bare TiSi₂ (C54) (001), reaction MoCl5 → MoCl4* + Cl* at a full inhibitor layer of aniline (bound by aniline → C6H6N* + H*; 4.5 per nm²), A = 1.57 nm², P = 10 Pa by transition-state theory on rev-vdW-DF2//r2SCAN+rVV10 (remark: not checked against measurements; from a constrained structure, not a true saddle; its electronic state is in doubt; other bonds change too; the adsorbed precursor is ionized, so this holds only at about one per cell; the inhibitors move aside, over an unknown barrier; the product can fall back, so it assumes a further step that takes 1 s; the slab has a lower form; the top may be a constrained point on the way into the layer; with estimated vibrations) → common logarithm of the net per-site reaction rate in s⁻¹ at 250 °C, competition from other reactions ignored -19.8, common logarithm of the net per-site reaction rate in s⁻¹ at 400 °C, competition from other reactions ignored -15.9, common logarithm of the net per-site reaction rate in s⁻¹ at 550 °C, competition from other reactions ignored -13.5
amorphous Al₂O₃ film surface with an areal OH density of 7.2/nm², reaction O-[C5H10F3Si]* + MoO2Cl2 → O-MoO2Cl* + [C5H10F3Si]Cl at a full inhibitor layer of (dimethylamino)dimethyl(3,3,3-trifluoropropyl)silane (bound by SiMe2(C2H4CF3)(NMe2) + H* → SiC5H10F3* + C2H7N; 1.8 per nm²), less one molecule per cell,, A = 1.11 nm², P = 10 Pa by transition-state theory on optB88-vdW//r2SCAN+rVV10 (remark: not checked against measurements; one patch of a glass that a learned potential made; the slab has a lower form; with estimated vibrations) → common logarithm of the net per-site reaction rate in s⁻¹ at 250 °C, competition from other reactions ignored -2.9, common logarithm of the net per-site reaction rate in s⁻¹ at 400 °C, competition from other reactions ignored -1.5, common logarithm of the net per-site reaction rate in s⁻¹ at 550 °C, competition from other reactions ignored -1.3
clean (100)-oriented TiN surface, reaction C6H18NSi2* → CH3* + C5H15NSi2* at a full inhibitor layer of hexamethyldisilazane (bound by SiMe3(NHSiMe3) → Si2C6H18N* + ½ H2; 1.7 per nm²), 1.78 nm² of surface per supercell by transition-state theory on optB88-vdW//r2SCAN+rVV10 (remark: r2SCAN+rVV10 missed its lab check on layers' densities and losses; an unconfirmed saddle; faster ways of decomposing weren't searched; the product can fall back, so it assumes a further step that takes 1 s; the products may lie far above their lowest places; the saddle may be that of another motion; with estimated vibrations) → common logarithm of the net per-site reaction rate in s⁻¹ at 150 °C, competition from other reactions ignored -11.0, common logarithm of the net per-site reaction rate in s⁻¹ at 250 °C, competition from other reactions ignored -8.9, common logarithm of the net per-site reaction rate in s⁻¹ at 350 °C, competition from other reactions ignored -7.5, common logarithm of the net per-site reaction rate in s⁻¹ at 450 °C, competition from other reactions ignored -6.4
bare W(110) slab, reaction [C4H9S]* + Mo(cht)(CO)3 → [C4H9S]Mo(cht)(CO)2* + CO (Mo(cht)(CO)3 = tricarbonyl(cycloheptatriene)molybdenum) at a full inhibitor layer of butanethiol (bound by BuSH → C4H9S* + ½ H2; 6.1 per nm²), A = 1.48 nm², P = 10 Pa by transition-state theory on r2SCAN+rVV10 (remark: not checked against measurements; from a constrained structure, not a true saddle; its electronic state is in doubt; the final products' energy is unknown; with estimated vibrations) → common logarithm of the net per-site reaction rate in s⁻¹ at 150 °C, competition from other reactions ignored -91.0, common logarithm of the net per-site reaction rate in s⁻¹ at 250 °C, competition from other reactions ignored -74.5, common logarithm of the net per-site reaction rate in s⁻¹ at 350 °C, competition from other reactions ignored -63.3
amorphous HfO₂ film surface with an areal OH density of 6.7/nm², reaction O-H* + Ru(acac)3 → O-Ru(acac)2* + Hacac (Ru(acac)3 = tris(acetylacetonato)ruthenium), A = 2.39 nm², P = 10 Pa by transition-state theory on optB88-vdW//r2SCAN+rVV10 (remark: r2SCAN+rVV10 missed its lab check on sticking probabilities; one patch of a glass that a learned potential made) → common logarithm of the net per-site reaction rate in s⁻¹ at 150 °C, competition from other reactions ignored -2.8, common logarithm of the net per-site reaction rate in s⁻¹ at 250 °C, competition from other reactions ignored -1.5, common logarithm of the net per-site reaction rate in s⁻¹ at 350 °C, competition from other reactions ignored -1.9, common logarithm of the net per-site reaction rate in s⁻¹ at 450 °C, competition from other reactions ignored -2.2
OH-covered wurtzite CoO(0001) (5.7 bridging OH/nm²) as a model for the native oxide on Co, reaction HfCl4 → HfCl3* + Cl* at a full inhibitor layer of butylphosphonic acid (bound by BuPO3H2 → PC4H10O3* + H*; 2.8 per nm²), less one molecule per cell,, A = 1.40 nm², P = 10 Pa by transition-state theory on HSE06-D3(BJ)//r2SCAN+rVV10 (remark: not checked against measurements; from a constrained structure, not a true saddle; in the adsorbed product the ligand only bridges to the surface; no saddle was found; the product can fall back, so it assumes a further step that takes 1 s; with estimated vibrations) → common logarithm of the net per-site reaction rate in s⁻¹ at 150 °C, competition from other reactions ignored -3.5, common logarithm of the net per-site reaction rate in s⁻¹ at 250 °C, competition from other reactions ignored -2.6, common logarithm of the net per-site reaction rate in s⁻¹ at 350 °C, competition from other reactions ignored -2.0
methyl-modified amorphous SiO₂ (SiOCH surrogate, 2.8 Si-CH₃ and 1.4 OH groups/nm²) with O-H* converted to O-WCl₄* by WCl₅ through HCl elimination, reaction WCl4* + H2 → WHCl3* + HCl, A = 1.45 nm², P = 10 Pa by transition-state theory on r2SCAN+rVV10 (remark: not checked against measurements; one patch of a glass that a learned potential made; the reference surface relaxed to a lower form; the slab may have a lower form) → common logarithm of the net per-site reaction rate in s⁻¹ at 150 °C, competition from other reactions ignored -8.8, common logarithm of the net per-site reaction rate in s⁻¹ at 250 °C, competition from other reactions ignored -6.6, common logarithm of the net per-site reaction rate in s⁻¹ at 350 °C, competition from other reactions ignored -5.2, common logarithm of the net per-site reaction rate in s⁻¹ at 450 °C, competition from other reactions ignored -4.1
bare Ru(0001), reaction [C4H9S]* + Ta(NtBu)(NMe2)3 → NMe2* + [C4H9S]Ta(NtBu)(NMe2)2 (Ta(NtBu)(NMe2)3 = (tert-butylimido)tris(dimethylamido)tantalum) at a full inhibitor layer of butanethiol (bound by BuSH → C4H9S* + ½ H2; 5.7 per nm²), 1.57 nm² cell, gas at 10 Pa by transition-state theory on optB88-vdW//r2SCAN+rVV10 (remark: not checked against measurements; a surface atom is drawn up, over an unknown barrier; from a constrained structure, not a true saddle; the final products' energy is unknown; with estimated vibrations) → common logarithm of the net per-site reaction rate in s⁻¹ at 150 °C, competition from other reactions ignored -99.1, common logarithm of the net per-site reaction rate in s⁻¹ at 250 °C, competition from other reactions ignored -81.5, common logarithm of the net per-site reaction rate in s⁻¹ at 350 °C, competition from other reactions ignored -69.4